hydroxylated ($\bar{1}$11) surface of monoclinic ZrO$_{2}$ with 4.5 bridging OH groups per nm², surface Zr atom (bonded to 7 O and H; 1.7 Å below the adsorbate-free surface's top heavy atom) beside intact adsorbed trisilylamine, coverage 0.75 per nm² / HSE06 ΔSCF on r²SCAN+rVV10 geometries (remark: its lab check passed, but had no case like this; less sure for a transition metal in a compound) / Zr 3d5/2 relative binding energy (substrate line set to zero) 0.11 eV